## K2CeSc2Se6 (C2/m)
r²SCAN results
r²SCAN energy gap without spin-orbit interaction: 1.04 eV

## C$_{14}$H$_{12}$N$_2$O$_3$ (P$\bar{1}$)
r²SCAN results
r²SCAN energy gap without spin-orbit interaction: 2.98 eV

## B1 MgSe
r²SCAN results
r²SCAN energy gap without spin-orbit interaction: 2.47 eV
experiment: MgSe (zincblende, F-43m): band gap 4.0 eV

## LiHCO$_3$ (P$\bar{1}$)
r²SCAN results
r²SCAN energy gap without spin-orbit interaction: 6.06 eV